DFT results

Formula  Case  Theory  Remark  BE(Hf 4f7/2) relative to E_vac of the surface prior to adsorption (single-line experimental calibration) [eV]
hydroxylated monoclinic HfO2(-111), with 2.3 terminal OH and 2.3 bridging OH per nm²  surface Hf atom (bonded to 7 O; 1.8 Å below the adsorbate-free surface's top heavy atom) beside reacted HCOOH (split into CHO2 (on Hf) and H (on O)), coverage 0.76 per nm²  r2SCAN ΔSCF on r2SCAN+rVV10 geometries  its lab check passed, but had no case like this; its calibration, in a metal, may not carry over; other products may be lower; less sure for a transition metal in a compound  21.51